DFT results

* Hg3Te2S [I4/mmm], at 3 GPa: SevenNet-l3i5 (machine-learned potential) volume 25.7 A^3/atom
* SnTaS3Te [P3m1]: PBE+D3(BJ) volume 22.0 A^3/atom